DFT results

Al4 Mo1 Pt2 Ta1 in Pmmm was studied in BEEF-vdW, where its DOS within ~0.2 eV of E_F equals 0.598 states/eV per atom.
Within AM05, Fe1 Ti4 in I4/m is found to have a DOS within ~0.2 eV of E_F of 1.307 states/eV per atom.
ordered Sn₀.₃₇₅Ge₀.₂₅Si₀.₃₇₅ in P3m1 (at 1.5 GPa) was studied in OFR2, where its DOS within ~0.2 eV of E_F equals 0.163 states/eV per atom.
Sr1 Y1 Zn4 in Immm was studied in rev-vdW-DF2, where its DOS within ~0.2 eV of E_F equals 0.747 states/eV per atom.
Within r2SCAN meta-GGA, Hg2 Mn3 S2 Te3 in R3m (on the lattice of Hg2Zn3S2Te3) is found to have a DOS within ~0.2 eV of E_F of 0.051 states/eV per atom, a spin polarization around the Fermi energy of 50.98 % and a max. atomic spin moment m_s of 4.501 μB.
Within DFT-LDA, titanium monoselenide in P6̄m2 is found to have a DOS within ~0.2 eV of E_F of 0.240 states/eV per atom and an average band velocity magnitude at E_F of 2.068 10⁵ m/s.
LaIr2B2C in I4/mmm was studied in vdW-DF, where its DOS within ~0.2 eV of E_F equals 0.407 states/eV per atom.
Within r2SCAN+D3(BJ), WC-type niobium nitride in P6̄m2 (-3% uniaxial strain along [11-20], other dimensions held) is found to have a DOS within ~0.2 eV of E_F of 0.081 states/eV per atom, a ΔE vs. the undeformed cell of 19.95 meV/atom and a σ (uniaxial, tension positive) of -20.66 GPa.
Within r2SCAN+rVV10, D019 WCo₃ (-1% uniaxial strain along [0001]) is found to have a DOS within ~0.2 eV of E_F of 0.618 states/eV per atom, a spin polarization around the Fermi energy of 17.20 %, a max. atomic spin moment m_s of 0.623 μB, a ΔE vs. the undeformed cell of 1.384 meV/atom and a σ (uniaxial, tension positive) of -3.591 GPa.
cubic Laves phase NbCr₂ (+1.6% uniaxial strain along [001]) was studied in DFT (PBEsol), where its DOS within ~0.2 eV of E_F equals 1.159 states/eV per atom, its ΔE vs. the undeformed cell equals 1.826 meV/atom and its σ (uniaxial, tension positive) equals 2.799 GPa.
Within r2SCAN meta-GGA, As3BN4 in P-43m is found to have a DOS within ~0.2 eV of E_F of 0.524 states/eV per atom.
C1 N1 Zr2 in Pmma was studied in HSE06 hybrid DFT, where its DOS within ~0.2 eV of E_F equals 0.350 states/eV per atom.
Within HSE06 hybrid DFT, Mg2Ni3As in R-3m is found to have a DOS within ~0.2 eV of E_F of 0.409 states/eV per atom.
Within r2SCAN+rVV10, L12 Ni₃In is found to have a DOS within ~0.2 eV of E_F of 0.683 states/eV per atom, an average band velocity magnitude at E_F of 3.004 10⁵ m/s, a spin polarization around the Fermi energy of -64.22 % and a max. atomic spin moment m_s of 0.350 μB.
Within rMS-RPBEl, Au1 Cu2 Pd5 in I4/mmm is found to have a DOS within ~0.2 eV of E_F of 0.897 states/eV per atom.
zirconium ditelluride in R3̄m (+2.4% uniaxial strain along [11-20]) was studied in rVV10, where its DOS within ~0.2 eV of E_F equals 0.282 states/eV per atom, its average band velocity magnitude at E_F equals 4.347 10⁵ m/s, its ΔE vs. the undeformed cell equals 3.086 meV/atom and its σ (uniaxial, tension positive) equals 1.333 GPa.
Within DFT (PBEsol), Ru3 W1 in Cmmm (on the lattice of WMo3) is found to have a DOS within ~0.2 eV of E_F of 1.856 states/eV per atom, an average band velocity magnitude at E_F of 2.653 10⁵ m/s, a directionally averaged bare plasma frequency of 5.883 eV and a ⟨ρλ⟩ (orientational average) of 5.550 10⁻¹⁶ Ω m².
C1 N2 Nb2 Ti1 in I4mm was studied in r2SCAN+SOC, where its DOS within ~0.2 eV of E_F equals 0.365 states/eV per atom.
Within DFT-LDA, Cu2 Sn1 Y2 in Cmmm is found to have a DOS within ~0.2 eV of E_F of 0.700 states/eV per atom.
Within LAK, BaCuInSi2 in I-4m2 (on the lattice of BaCuAlSi2) is found to have a DOS within ~0.2 eV of E_F of 0.169 states/eV per atom.
Within HISS, Au1 Ga1 Mg1 in F4̄3m is found to have a DOS within ~0.2 eV of E_F of 0.332 states/eV per atom and an average band velocity magnitude at E_F of 12.19 10⁵ m/s.
Ga3 Nb1 in I4/mmm (-0.8% uniaxial strain along [001]) was studied in r2SCAN meta-GGA, where its DOS within ~0.2 eV of E_F equals 0.135 states/eV per atom, its ab-plane unscreened plasma frequency equals 2.099 eV, its ⟨ρλ⟩ (orientational average) equals 52.68 10⁻¹⁶ Ω m², its resistivity–mean free path product in the basal plane equals 59.10 10⁻¹⁶ Ω m², its ρλ figure of merit for c-axis transport equals 43.27 10⁻¹⁶ Ω m² and its ΔE vs. the undeformed cell equals 0.808 meV/atom.
Within HSE06 hybrid DFT, Al2 Co3 Zr1 in P4/mmm is found to have a DOS within ~0.2 eV of E_F of 0.345 states/eV per atom.
Cu1 Ga1 Sn1 in F4̄3m was studied in r2SCAN meta-GGA, where its DOS within ~0.2 eV of E_F equals 0.333 states/eV per atom, its average band velocity magnitude at E_F equals 11.87 10⁵ m/s, its directionally averaged bare plasma frequency equals 8.174 eV and its ⟨ρλ⟩ (orientational average) equals 9.272 10⁻¹⁶ Ω m².
Within DFT-LDA, Ir3Li in P4/mmm (remark: doubtful) is found to have a DOS within ~0.2 eV of E_F of 0.675 states/eV per atom.
Al3 Mo2 Pt1 W2 in Cmm2 was studied in OFR2, where its DOS within ~0.2 eV of E_F equals 0.614 states/eV per atom.
Within optB88-vdW, Hf3 Te2 in I4/mmm (+0.75% biaxial strain in the (001) plane) is found to have a DOS within ~0.2 eV of E_F of 0.574 states/eV per atom, a ΔE vs. the undeformed cell of 1.817 meV/atom and a mean in-plane normal stress in the tension-positive convention of 1.509 GPa.
Al1 Ba2 Si1 Zn2 in P6̄m2 (on the lattice of Ba2Zn2SiSn) was studied in r2SCAN+SOC, where its DOS within ~0.2 eV of E_F equals 0.563 states/eV per atom.
Within DFT (PBEsol), ordered Sn₀.₂₅Ge₀.₇₅ in P4̄m2 (+1% biaxial strain in the (001) plane) is found to have a DOS within ~0.2 eV of E_F of 0.067 states/eV per atom, a ΔE vs. the undeformed cell of 1.465 meV/atom and a mean in-plane normal stress in the tension-positive convention of 0.946 GPa.
B2 YAg was studied in mBEEF, where its DOS within ~0.2 eV of E_F equals 0.596 states/eV per atom, its average band velocity magnitude at E_F equals 6.128 10⁵ m/s, its directionally averaged bare plasma frequency equals 5.125 eV and its ⟨ρλ⟩ (orientational average) equals 12.44 10⁻¹⁶ Ω m².
Within DFT-LDA, Cu2 In1 Pt1 in P4/mmm is found to have a DOS within ~0.2 eV of E_F of 0.371 states/eV per atom and an average band velocity magnitude at E_F of 7.166 10⁵ m/s.
Hf2 Pt1 V1 in P4/mmm was studied in OFR2, where its DOS within ~0.2 eV of E_F equals 0.995 states/eV per atom and its average band velocity magnitude at E_F equals 3.631 10⁵ m/s.